Simulation summary

[r2SCAN meta-GGA] amorphous Ca7Ti2La alloy (remark: a learned potential made the glass; the alloy has partly unmixed; some cells are partly ordered; this method failed its lab check): overall thermal conductivity λ at room temperature = 5.73 W/m-K, electronic part of the thermal conductivity (κ_el) at room temperature = 5.38 W/m-K, κ_lat at room temperature = 0.35 W/m-K
[r2SCAN meta-GGA] amorphous Ni50Pd50 (remark: a learned potential made the glass; some cells are partly ordered; this method failed its lab check): overall thermal conductivity λ at room temperature = 12.7 W/m-K, electronic part of the thermal conductivity (κ_el) at room temperature = 11.9 W/m-K, κ_lat at room temperature = 0.79 W/m-K
[r2SCAN meta-GGA] a-Ta-N (34 at.% N, balance Ta) (remark: a learned potential made the glass; some cells are partly ordered; this method failed its lab check): overall thermal conductivity λ at room temperature = 3.53 W/m-K, electronic part of the thermal conductivity (κ_el) at room temperature = 3.03 W/m-K, κ_lat at room temperature = 0.51 W/m-K
[r2SCAN meta-GGA] amorphous Ni50B38W12 (remark: a learned potential made the glass; this method failed its lab check): overall thermal conductivity λ at room temperature = 4.91 W/m-K, electronic part of the thermal conductivity (κ_el) at room temperature = 4.25 W/m-K, κ_lat at room temperature = 0.66 W/m-K
[r2SCAN meta-GGA] amorphous W-Ni-P-Ta alloy (25 at.% Ni, 25 at.% P and 20 at.% Ta, balance W) (remark: a learned potential made the glass; this method failed its lab check): overall thermal conductivity λ at room temperature = 4.20 W/m-K, electronic part of the thermal conductivity (κ_el) at room temperature = 3.74 W/m-K, κ_lat at room temperature = 0.46 W/m-K
[r2SCAN meta-GGA] amorphous Ni-Nb alloy (42.5 at.% Nb, balance Ni) (remark: a learned potential made the glass; this method failed its lab check): overall thermal conductivity λ at room temperature = 5.76 W/m-K, electronic part of the thermal conductivity (κ_el) at room temperature = 4.94 W/m-K, κ_lat at room temperature = 0.82 W/m-K
[r2SCAN meta-GGA] amorphous Mo-Ni alloy (28 at.% Ni, balance Mo) (remark: a learned potential made the glass; this method failed its lab check): overall thermal conductivity λ at room temperature = 7.65 W/m-K, electronic part of the thermal conductivity (κ_el) at room temperature = 6.82 W/m-K, κ_lat at room temperature = 0.84 W/m-K
[r2SCAN meta-GGA] amorphous Ni-Hf-Zr alloy (25 at.% Hf and 20 at.% Zr, balance Ni) (remark: a learned potential made the glass; this method failed its lab check): overall thermal conductivity λ at room temperature = 4.63 W/m-K, electronic part of the thermal conductivity (κ_el) at room temperature = 4.11 W/m-K, κ_lat at room temperature = 0.52 W/m-K